When Fe13Co2Pt (P4/mmm) is calculated with r2SCAN, the cell parameter a is 5.757 Å and the unit-cell parameter c is 5.748 Å.